{"compound": "2H-MoTe2 (P63/mmc) with 6.25% of the Te atoms replaced by F (1.6×10²¹ cm⁻³)", "system": "bulk layered crystal, periodic array of neutral dopants, at the undoped r2SCAN+rVV10 lattice, site symmetry 3m, no spin-orbit coupling", "method": "TASK on r2SCAN+rVV10 geometries", "remark": "not checked against measurements; another form is close in energy, and other methods may prefer it; one dopant per cell can't show mixed charge states", "host-band free-carrier density normalised to the dopant density": 0.00}
{"compound": "a-InGaZnO (In:Ga:Zn = 1:4:1)", "system": "Zn atom (bonded to 4 O; 2.42 Å from the defect) at an O vacancy holding two H (charge +2; as one H on metal and a hydroxyl; the missing O was bonded to 2 Ga and 1 Zn; nearest metals Ga at 1.9 Å, Ga at 2.2 Å, Zn at 2.6 Å, Ga at 3.0 Å and Ga at 3.6 Å)", "method": "LAK on r2SCAN geometries", "remark": "such values missed their lab check; a learned potential made the glass", "⁶⁷Zn C_Q [MHz]": 22.1}
{"compound": "4-atom Mg cluster on CH3-terminated Si(111), with one CH3 per top-layer Si atom", "system": "unreacted with the surface", "method": "GGA-PBEsol", "remark": "the same calculation in r2SCAN+rVV10 missed its lab check", "heaped or upright minus flat-lying energy difference [eV]": -0.63}
{"compound": "the reaction SiH2I2* → SiH2I* + I* on Ni/Si-terminated NiSi(111) precovered with 2.6 PF3 per nm²", "system": "1.16 nm² cell", "method": "RPBE//rev-vdW-DF2", "remark": "not checked against measurements; it may split as it lands", "surface reaction energy ΔE, each adsorbate in its own cell [eV]": -0.77}
{"compound": "θ-alumina", "system": "defect pair of an Al vacancy and N on the O site, charge -2, spin 1, on the Al site with 4 O at a mean 1.77 Å and the O site with 3 Al at a mean 1.83 Å, about Cs symmetry", "method": "PBEsol on HSE06 geometries", "net spin magnetization summed over all Al sites [electrons]": 0.03, "net spin magnetization summed over all N sites [electrons]": 1.66, "net spin magnetization summed over all O sites [electrons]": 0.31}
{"compound": "wurtzite gallium nitride", "system": "defect pair of the H interstitial and Fe on the Ga site, net spin 5 μB at charge +1 and 4 μB at charge 0, in a metastable form at charge 0", "method": "HISS", "remark": "a lower electronic state was found; such values missed their lab check", "relaxation energy in charge state +1, from the equilibrium geometry of charge state 0 [eV]": 0.77, "dimensionless Huang–Rhys coupling constant S for the defect relaxing in charge state +1 from its charge 0 geometry": 23, "effective phonon energy ħΩ in charge state +1, along the +1/0 configuration coordinate [meV]": 29, "relaxation energy in charge state 0, from the equilibrium geometry of charge state +1 [eV]": 1.02, "dimensionless Huang–Rhys coupling constant S for the defect relaxing in charge state 0 from its charge +1 geometry": 30, "effective phonon energy ħΩ in charge state 0, along the +1/0 configuration coordinate [meV]": 31}
{"compound": "ZB gallium arsenide", "system": "defect pair of a Ga vacancy and N on the As site, charge -3, C3v symmetry, local vibrational mode: the 2nd highest of 2", "method": "RPBE at r2SCAN's lattice", "harmonic vibrational frequency (64-site supercell, single k-point) [1/cm]": 303}
{"compound": "ditantalum silicide (Ta2Si)", "space_group": "No. 140", "system": "unsupported nanowire of diameter 0.83 nm with its axis along [100], made, 21 atoms per repeat, as Ta14Si7", "method": "r2SCAN meta-GGA", "bond deficit of the ideal cut normalised to the bulk bond count (r_cut = 3.16 Å) [%]": 32, "proportion of under-coordinated atoms in the unrelaxed, as-cut geometry [%]": 76}
{"compound": "zinc-blende ZnSe", "space_group": "F-43m", "system": "Li on Zn's site next to interstitial H, charge 0, atom: Li with 3 Se at 2.39 to 2.40 Å, part of the defect", "method": "PBEsol ΔSCF on r2SCAN geometries", "remark": "such values missed their lab check, which had only other elements", "Li 1s core-level shift with respect to Li_Zn in the -1 charge state [eV]": 0.93}
{"compound": "(2×1)-reconstructed Si0.5Ge0.5(100) surface with each dimer atom terminated by one chlorine atom", "system": "etch step (*Ge)2SiCl2 + Cl2(g) → (*Ge)SiCl3 + *GeCl (Cl2 breaking the Si-Ge back bond; once the site has reacted with 1 Cl2), at the Si that starts bonded to Cl at 2.03, Cl at 2.09, Ge at 2.37 and Ge at 2.43 Å, whose 2.43 Å bond breaks, 1.22 nm² cell", "method": "transition-state theory on r2SCAN+rVV10", "remark": "this method missed its lab check on barriers; a lower path may exist; includes the strain of a crowded layer; one random arrangement of the alloy", "log base 10 of the number of barrier crossings per second per open site from the gas at 25 °C and 1 Torr": -3.1, "log base 10 of the number of barrier crossings per second per open site from the gas at 250 °C and 1 Torr": -0.8, "log base 10 of the number of barrier crossings per second per open site from the gas at 600 °C and 1 Torr": 0.5, "log10(k/s⁻¹) for barrier crossing from the adsorbed state at 25 °C": 3.4, "log10(k/s⁻¹) for barrier crossing from the adsorbed state at 250 °C": 7.0}
{"compound": "bare Ni(111)", "system": "reaction NH3 → NH2* + H* (dissociative adsorption), 0.83 nm² cell", "method": "transition-state theory on rev-vdW-DF2//r2SCAN+rVV10", "remark": "r2SCAN+rVV10 missed its lab check on barriers", "log10(k/s⁻¹) from the adsorbed state at 400 °C": 4.1}
{"compound": "In-Zn-O in the amorphous phase (In:Zn at. ratio 2:1)", "system": "O atom (neighbours In at 2.02 Å (which has 4 O), In at 2.08 Å (5 O), In at 2.32 Å (6 O), In at 2.44 Å (6 O); 2.48 Å from the defect) at an O vacancy (charge +2; the missing O was bonded to 3 In; nearest metals In at 2.3 Å, In at 2.3 Å, In at 2.4 Å, Zn at 3.1 Å and In at 3.6 Å)", "method": "r2SCAN with half a core hole", "remark": "such values missed their lab check; a learned potential made the glass", "O K-edge absorption onset shift relative to the same atom without the defect [eV]": -1.12, "O K-edge absorption centroid shift relative to the same atom without the defect [eV]": -0.43}
{"compound": "N on Si's site with added H near the interface of pseudomorphic Si0.75Ge0.25 on Si(001)", "system": "0.3 Å into the Si from interface 1", "method": "HSE06 hybrid DFT", "remark": "one site in one model; not checked against measurements", "energy required to remove the H atom to a free neutral atom at fixed defect charge 0 [eV]": 2.95, "E_b vs. free H atom (E_F = E_V of Si0.75Ge0.25, positive when bound) [eV]": 2.82, "energy gain on capture of a neutral H atom from vacuum (Fermi level at the centre of the Si0.75Ge0.25 gap, positive if exothermic) [eV]": 2.95, "hydrogen binding energy referenced to the isolated atom in the n-type limit (Fermi energy at the CBM of Si0.75Ge0.25, positive if favorable) [eV]": 2.65}
{"compound": "A-type lanthanum oxide", "system": "defect pair of Al on the La site and Al on the La site, charge +1, spin 1/2, about C1 symmetry, nucleus: Al with 4 O at 1.77 to 1.86 Å and 1 Al at 2.65 Å, part of the defect, 5.96 Å from the atom with the most spin", "method": "HSE06 hybrid DFT", "remark": "the isotropic part lacks core polarization", "²⁷Al Fermi contact coupling A_iso [MHz]": -0.03, "²⁷Al anisotropic hyperfine constant b (A∥ = a + 2b) [MHz]": 0.09}
{"compound": "Pt_Si + H near the HfO2/SiO2/Si0.75Ge0.25(001) interface, Si0.75Ge0.25 pseudomorphically strained to Si", "system": "3.1 Å into the Si0.75Ge0.25 from interface 1, the upper (001) face of Si0.75Ge0.25 against SiO2", "method": "HSE06 hybrid DFT", "remark": "one site in one model; this method missed its lab check", "isotropic 195Pt hyperfine splitting constant of the atom bearing the most spin density, in the -2 charge state [MHz]": -184.0}
{"compound": "Ga-Zn-O in the amorphous phase (Ga:Zn at. ratio 5:1)", "system": "O atom (bonded to 3 Ga; 2.90 Å from the defect) at an O vacancy holding one H (charge -1; as H on metal; the missing O was bonded to 3 Ga; nearest metals Ga at 1.8 Å, Ga at 1.8 Å, Ga at 1.9 Å, Zn at 3.6 Å and Ga at 3.6 Å)", "method": "LAK on r2SCAN geometries", "remark": "such values missed their lab check; a learned potential made the glass; metals trap two of the electrons", "¹⁷O quadrupole coupling C_Q (eQV_zz/h) [MHz]": 5.85}